DFT results

aqueous Si(OSiH3)F2-OSiH3 + HF reaction (Si–O cleavage, SiO2 cluster model), 1 further explicit water, etchant at 1 mol/L, associative path
functional: ωB97M-V/SMD//B3LYP-D4
remark: this method missed its lab check
electronic energy of the entrance-channel complex relative to the separated-reactant asymptote: -25.8 kJ/mol
relative electronic energy of TS1 (Si–F formation and H transfer, separated reactants set to zero): -9.8 kJ/mol
relative electronic energy of the first intermediate (adduct, separated reactants = 0): -14.8 kJ/mol
ΔE(TS2, H transfer) relative to separated reactants: -7.0 kJ/mol
ΔE_elec of INT2 (adduct) vs. separated reactants: -25.7 kJ/mol
electronic energy of the third saddle point (Si-O breaking) relative to the separated-reactant limit: -19.3 kJ/mol

baddeleyite-type HfO2, C_i migration, path: the lowest for long-range travel along one line, charge +4
functional: hybrid DFT (HSE06)
remark: not checked against measurements
migration energy barrier: 0.78 eV

an O vacancy in amorphous InGaZnO4 (cooled at 3 K/ps), 168-atom sample no. 3
functional: DD-PBE0 + transition-state theory with r2SCAN prefactors
remark: a learned potential made the glass; not checked against measurements
Arrhenius activation energy of the defect diffusivity (q = +2, 100–400 °C): 1.36 eV
log₁₀(D₀ / cm² s⁻¹) for charge state +2, 100–400 °C: -1.1

CH3CH2CHC(a) → CH3CHCHC(a) + H(a) on RhAl(110)-Al/Rh
functional: rev-vdW-DF2
remark: this method missed its lab check
forward activation barrier from the adsorbed reactant: 0.84 eV